Calculated properties

InBrCl2 in P-1 was studied in r2SCAN+rVV10, where its mean Bader basin volume (In) equals 14.0 Å³, its mean Bader basin volume (Br) equals 35.4 Å³ and its mean Bader basin volume (Cl) equals 30.9 Å³.

Pd6Pt5Sn in Cmmm was studied in DFT-r2SCAN, where its mean Bader basin volume (Pd) equals 14.4 Å³, its mean Bader basin volume (Pt) equals 16.8 Å³ and its mean Bader basin volume (Sn) equals 14.0 Å³.

C11H11ClN2Sn in P-1, triclinic was studied in r2SCAN+rVV10, where its mean Bader basin volume (N) equals 12.9 Å³, its mean Bader basin volume (H) equals 6.6 Å³, its mean Bader basin volume (Sn) equals 28.3 Å³, its mean Bader basin volume (C) equals 9.9 Å³ and its mean Bader basin volume (Cl) equals 36.0 Å³.

Within DFT-r2SCAN, intermetallic Hf2ZnIn in I4/mmm, tetragonal is found to have a mean Bader basin volume (Hf) of 17.7 Å³, a mean Bader basin volume (Zn) of 19.0 Å³ and a mean Bader basin volume (In) of 24.0 Å³.

Within r2SCAN+rVV10, K7Pt4(CN)16·6H2O in P-1, triclinic is found to have a mean Bader basin volume (K) of 20.6 Å³, a mean Bader basin volume (Pt) of 16.4 Å³, a mean Bader basin volume (C) of 9.8 Å³, a mean Bader basin volume (O) of 20.0 Å³, a mean Bader basin volume (N) of 21.7 Å³ and a mean Bader basin volume (H) of 2.2 Å³.

K2ReI2Br4 in C2/m was studied in r2SCAN+rVV10, where its mean Bader basin volume (K) equals 22.9 Å³, its mean Bader basin volume (Re) equals 15.7 Å³, its mean Bader basin volume (I) equals 45.4 Å³ and its mean Bader basin volume (Br) equals 36.9 Å³.

intermetallic PdCuAu in I4mm, tetragonal was studied in DFT-r2SCAN, where its mean Bader basin volume (Pd) equals 15.5 Å³, its mean Bader basin volume (Cu) equals 10.8 Å³ and its mean Bader basin volume (Au) equals 17.5 Å³.

La3GeN in P4/mbm, tetragonal was studied in r2SCAN+rVV10, where its mean Bader basin volume (La) equals 24.3 Å³, its mean Bader basin volume (Ge) equals 37.8 Å³ and its mean Bader basin volume (N) equals 14.8 Å³.

Within r2SCAN+rVV10, Cs2BeVS4 in Fddd is found to have a mean Bader basin volume (Cs) of 37.9 Å³, a mean Bader basin volume (Be) of 2.0 Å³, a mean Bader basin volume (V) of 10.2 Å³ and a mean Bader basin volume (S) of 34.9 Å³.

intermetallic MgTi3Ni4 in R-3m, rhombohedral was studied in DFT-r2SCAN, where its mean Bader basin volume (Mg) equals 5.3 Å³, its mean Bader basin volume (Ti) equals 10.1 Å³ and its mean Bader basin volume (Ni) equals 18.0 Å³.

ZrTiCo in P4/nmm was studied in DFT-r2SCAN, where its mean Bader basin volume (Zr) equals 17.0 Å³, its mean Bader basin volume (Ti) equals 11.0 Å³ and its mean Bader basin volume (Co) equals 22.5 Å³.

Within DFT-r2SCAN, the radium actinium palladium oxide RaAc2PdO5 in P4/mbm, tetragonal is found to have a mean Bader basin volume (Ra) of 27.4 Å³, a mean Bader basin volume (Pd) of 17.6 Å³, a mean Bader basin volume (Ac) of 20.1 Å³ and a mean Bader basin volume (O) of 13.7 Å³.